Calculated properties

1. Si(111), with one OH on each top Si atom, reaction O-H* + MoO2Cl2 → O-MoO2Cl* + HCl (first ligand exchange), 1.15 nm² cell: rev-vdW-DF2//r2SCAN+rVV10 (remark: not checked against measurements) E_ads before reaction (negative = bound) -0.84 eV, energy of the separated products relative to the separated reactants -0.38 eV, product-complex energy relative to the separated reactants (products adsorbed, not yet desorbed) -0.70 eV, E_des (product) 0.32 eV
2. α-cristobalite SiO2(101) surface with a single-silanol density of 4.9 nm⁻², reaction O-AlMe(OiPr)* + H2O → O-Al(OH)(OiPr)* + CH4 (co-reactant's ligand exchange; following O-H* + AlMe2(OiPr) → O-AlMe(OiPr)* + CH4; the grafted Al is bonded to one O and one OH of the surface), 1.63 nm² cell: r2SCAN+rVV10 (remark: not checked against measurements) E_ads before reaction (negative = bound) -0.93 eV, energy of the separated products relative to the separated reactants -1.49 eV, product-complex energy relative to the separated reactants (products adsorbed, not yet desorbed) -1.66 eV, E_des (product) 0.17 eV